First-principles data

## Li11BiO8 (P-3m1)
a learned potential, on a structure that the potential relaxed and DFT didn't results
volume of the MLFF-optimized structure without DFT optimization: 8.78 A^3/atom
MLIP formation energy (MLIP-relaxed structure, no DFT relaxation): -1.911 eV/atom
ΔE_MLIP vs. competing phases (MLIP-relaxed, not DFT-relaxed): 38 meV/atom

## monoclinic Mn1 O5 Si1 V1 (Cc)
a learned potential, on a structure that the potential relaxed and DFT didn't results
volume of the MLFF-optimized structure without DFT optimization: 11.41 A^3/atom
MLIP formation energy (MLIP-relaxed structure, no DFT relaxation): -2.618 eV/atom
ΔE_MLIP vs. competing phases (MLIP-relaxed, not DFT-relaxed): 67 meV/atom

## Ni6P4O17 (P-1)
a learned potential, on a structure that the potential relaxed and DFT didn't results
volume of the MLFF-optimized structure without DFT optimization: 11.25 A^3/atom
MLIP formation energy (MLIP-relaxed structure, no DFT relaxation): -1.864 eV/atom
ΔE_MLIP vs. competing phases (MLIP-relaxed, not DFT-relaxed): 106 meV/atom

## monoclinic C3 Cu2 N3 Tl1 (Cm)
a learned potential, on a structure that the potential relaxed and DFT didn't results
volume of the MLFF-optimized structure without DFT optimization: 17.61 A^3/atom
MLIP formation energy (MLIP-relaxed structure, no DFT relaxation): 0.358 eV/atom
ΔE_MLIP vs. competing phases (MLIP-relaxed, not DFT-relaxed): 372 meV/atom